r2SCAN run on NaGaSi2O6 (No. 60), native Na interstitial (Na_i) finished: Eb of one added Na atom = -2.20 eV, voltage on addition of one Na atom = -2.20 V, change in the cell's net magnetic moment due to a single sodium interstitial = 0.00 μ_B, Na intercalation onset voltage = -2.20 V